formula	space group	system	method	remark	result
diamond-cubic germanium	-	As at an interstitial site	r²SCAN with HSE06 band edges	an unsure finite-size correction; a lower state may be missing; a charge may not be stable; this method missed its lab check on levels	ZPL position for hole capture by a center of charge -1 0.38 eV; lattice relaxation energy for hole capture by the -1 charge state 0.12 eV; average phonon energy for hole capture in charge state -1 24 meV; HR factor S, lower limit (h⁺ capture, charge state -1) 5.0; ΔE_b (classical, nonradiative hole capture, q = -1) 0.14 eV; full width at half maximum of the emission band at 300 K for hole capture at charge -1 0.19 eV
wurtzite aluminium nitride	P6_3mc	K replacing Al	HSE	-	zero-phonon line for electron capture in charge state -1 3.49 eV; structural relaxation energy after a defect of charge -1 captures an electron 0.88 eV; mean phonon energy of the q → q − 1 electron-capture transition with q = -1 75 meV; lower-bound estimate of the Huang–Rhys parameter S for electron trapping in charge state -1 11.8; classical barrier for nonradiative electron capture in the -1 charge state 1.92 eV; peak emission energy E_em for electron capture at charge -1 (if radiative) 2.61 eV
2H-WSe2	P63/mmc	Mg on W's site	HSE	-	ZPL position for hole capture by a center of charge -2 1.12 eV; lattice relaxation energy for hole capture by the -2 charge state 0.03 eV; PL peak position for radiative hole capture by the -2 charge state 1.09 eV; full width at half maximum of the emission band at 300 K for hole capture at charge -2 0.09 eV
periclase (magnesium monoxide)	-	Mn at an interstitial site	r²SCAN with HSE06 band edges	a lower state may be missing	zero-phonon line for electron capture in charge state +2 3.35 eV; structural relaxation energy after a defect of charge +2 captures an electron 1.69 eV; mean phonon energy of the q → q − 1 electron-capture transition with q = +2 60 meV; lower-bound estimate of the Huang–Rhys parameter S for electron trapping in charge state +2 27.9; classical barrier for nonradiative electron capture in the +2 charge state 0.41 eV; PL FWHM (300 K, electron capture, initial charge +2) 0.83 eV
wurtzite GaN	P63mc	Sr on Ga's site	DD-RSH-CAM	this method missed its lab check on levels	zero-phonon line for electron capture in charge state 0 2.49 eV; structural relaxation energy after a defect of charge 0 captures an electron 0.70 eV; mean phonon energy of the q → q − 1 electron-capture transition with q = 0 53 meV; lower-bound estimate of the Huang–Rhys parameter S for electron trapping in charge state 0 13.2; classical barrier for nonradiative electron capture in the 0 charge state 1.14 eV; peak emission energy E_em for electron capture at charge 0 (if radiative) 1.79 eV
rhombohedral IGZO	R3m	Er replacing In	DD-RSH-CAM	not converged with the cell's size; the carriers may be the host's own; a charge may not be stable	zero-phonon line for electron capture in charge state +1 3.36 eV; structural relaxation energy after a defect of charge +1 captures an electron 1.34 eV; mean phonon energy of the q → q − 1 electron-capture transition with q = +1 40 meV; lower-bound estimate of the Huang–Rhys parameter S for electron trapping in charge state +1 33.6; classical barrier for nonradiative electron capture in the +1 charge state 0.76 eV; peak emission energy E_em for electron capture at charge +1 (if radiative) 2.02 eV
zinc-blende GeSi	-	Fe at an interstitial site	HSE	a lower state may be missing; this method missed its lab check on levels	ZPL position for hole capture by a center of charge 0 0.66 eV; lattice relaxation energy for hole capture by the 0 charge state 0.12 eV; average phonon energy for hole capture in charge state 0 37 meV; HR factor S, lower limit (h⁺ capture, charge state 0) 3.3; ΔE_b (classical, nonradiative hole capture, q = 0) 0.57 eV; PL peak position for radiative hole capture by the 0 charge state 0.53 eV
c-boron monoarsenide	-	Fe at an interstitial site	r²SCAN with HSE06 band edges	a lower state may be missing	zero-phonon line for electron capture in charge state +1 1.39 eV; structural relaxation energy after a defect of charge +1 captures an electron 0.08 eV; PL FWHM (300 K, electron capture, initial charge +1) 0.15 eV